Calculated properties

crystal & case & theory & remark & out-of-plane polar cation–anion displacement in cation layer 1 [angstrom] & out-of-plane polar cation–anion displacement in cation layer 2 [angstrom] & out-of-plane polar cation–anion displacement in cation layer 3 [angstrom] & out-of-plane polar cation–anion displacement in cation layer 4 [angstrom] & out-of-plane polar cation–anion displacement in cation layer 5 [angstrom] & out-of-plane polar cation–anion displacement in cation layer 6 [angstrom] \\
\hline
(0001)-oriented wurtzite-type Zn$_{0.67}$Mg$_{0.33}$O between Zr-terminated ZrB$_{2}$(0001) electrodes at zero bias & 8 cation planes thick, ordered alloy with zigzag chains of the rarer cation, AlB2-type ZrB2 strained to fit the film, single domain, planes counted from the interface that the polarization points away from & r2SCAN+rVV10 & not checked against measurements; an interface reacted & 1.03 & 0.66 & 0.63 & 0.63 & 0.62 & 0.62 \\